{"compound": "hexagonal Pb₃PtRb", "space_group": "P6₃/mmc", "method": "r2SCAN+rVV10", "bulk modulus [GPa]": 25}
{"compound": "hexagonal ZnSrGe", "space_group": "P6₃/mmc", "method": "r2SCAN meta-GGA", "net magnetic moment [μB/atom]": 0.00}
{"compound": "orthorhombic Ni₄Sr₃Li₃N₄", "space_group": "Immm", "method": "r2SCAN meta-GGA", "volume [Å³/atom]": 16.7}
{"compound": "orthorhombic MnGeO₃", "space_group": "Pnna", "method": "r2SCAN+U", "theoretical least direct gap [eV]": 2.32}
{"compound": "orthorhombic Zr₂MgSr₂O₇", "space_group": "Cmc2₁", "method": "the learned potential PET-MAD, at its own relaxed structure and not DFT's", "volume in a learned potential, at its own relaxed structure [Å³ per atom]": 13.70, "formation energy in a learned potential, at its own relaxed structures [eV per atom]": -3.333, "energy above rivals in a learned potential, at its own relaxed structures [meV per atom]": 173}
{"compound": "triclinic HfPbF₇", "space_group": "P1", "method": "r2SCAN meta-GGA", "density [g/cm³]": 6.17, "cohesive energy [eV/atom]": 4.93}
{"compound": "rhombohedral HfZnN₂", "space_group": "R3̄m", "method": "r2SCAN meta-GGA", "net magnetic moment [μB/atom]": 0.00}
{"compound": "tetragonal Cs₂AsBrCl₄", "space_group": "I4mm", "method": "HSE06 hybrid DFT", "theoretical band gap [eV]": 3.89}
{"compound": "rhombohedral Ba₂OS", "space_group": "R3̄m", "method": "r2SCAN+rVV10", "net magnetic moment [μB/atom]": 0.00}
{"compound": "trigonal Ti₂SbTe", "space_group": "P3̄m1", "method": "r2SCAN meta-GGA", "largest atomic moment [μB]": 1.34, "magnetisation [T]": 0.00, "size of the spin polarisation at Fermi level [%]": 0.0, "lead of parallel spins over the best other order [meV per magnetic atom]": -59}
{"compound": "rhombohedral WZnPb₂O₆", "space_group": "R3", "method": "r2SCAN meta-GGA", "theoretical band gap [eV]": 2.86}
{"compound": "Li2MgSiSe4", "space_group": "I-4", "method": "r2SCAN+rVV10", "formation energy [eV/atom]": -1.12}
{"compound": "CsTlWO4", "space_group": "P-3m1", "method": "HSE06 hybrid DFT", "volume [Å³/atom]": 22.6}
{"compound": "NiTeSe", "space_group": "P213", "method": "r2SCAN meta-GGA", "formation energy [eV/atom]": -0.20}
{"compound": "monoclinic ordered Ba₀.₅Sr₀.₅At₂", "space_group": "Pm", "method": "r2SCAN+rVV10", "volume [Å³/atom]": 48.0}
{"compound": "orthorhombic RhScSi", "space_group": "Pnma", "method": "DFT (PBE)", "net magnetic moment [μB/atom]": 0.00}